Calculated properties

W substituting for Si at the coincidence interface of Si-terminated CoSi2(111) with two sheets of graphene, one solute atom per 1.10 nm², matched at 3:7 surface cells, rotated by 10.9°, graphene strained by 0.1% and 0.1%; RPBE+D4 (remark: the same calculation in r2SCAN missed its lab check; an idealized interface, with no sites tried inside the graphene); Rice-Wang change in cleavage work per impurity atom (negative when embrittling), impurity left on the CoSi₂ side of the cleaved interface 0.03 eV
cubic BAs (space group F4̄3m), point defect Hf_B, 1×10²⁰ cm⁻³ defects in the -1 charge state, Hf displaced on relaxation into an interstitial–vacancy-like pair, without phonon–carrier scattering; HSE06 (partly with r²SCAN force constants) + T-matrix and Boltzmann transport (remark: the same calculation in r2SCAN missed its lab check on dopants that give free carriers; may not be converged in the phonon mesh; rough, as its electronic state depends on the k-points; rough, as a distortion around the defect is nearly unstable); phonon thermal conductivity at 200 K 63.1 W/(m·K); phonon thermal conductivity at 400 K 45.5 W/(m·K); phonon thermal conductivity at 600 K 38.8 W/(m·K)
InGaZnO₄ in a low-density amorphous state at 4.75 g/cm³, 9 non-hydroxyl O atoms (those within 4 Å of the defect) at interstitial H (charge -1; as a hydroxyl; nearest metals In at 2.5 Å, Zn at 2.7 Å, Zn at 2.7 Å, In at 3.6 Å and Ga at 3.6 Å); r²SCAN (remark: not checked against measurements; a learned potential made the glass; metals trap two of the electrons, and in HSE06 such forms are almost never as stable as charge +1; without the cell's charged background, about 0.2 eV higher per unit of positive charge); initial-state ⟨E_B(defect) − E_B(no defect)⟩ for the O 1s level of the same atoms -0.11 eV
N vacancy with added H near the interface of Si₃N₄ on the polar faces of GaN, interface 2 between GaN (N face, (0001̄)) and amorphous Si₃N₄, 1.4 Å into the Si₃N₄; r²SCAN (remark: one site in one model; the passivant doesn't stay bonded at the defect; its depth differs with its charge; this method missed its lab check); N-H bond length, charge state +2 1.025 Å; harmonic N-H stretching-mode wavenumber (q = +2) 3348 cm⁻¹; anharmonic N–H stretching frequency, charge state +2 3176 cm⁻¹; harmonic N-D stretch wavenumber at charge state +2 2446 cm⁻¹; anharmonic N-D stretching frequency, charge state +2 2354 cm⁻¹